Calculated properties

ordered Mg₀.₇₅Cd₀.₂₅Te (space group P4̄3m), S_Te, an ordered alloy / r2SCAN+rVV10 / Bader charge on S for defect charge state q = 0: -1.52 e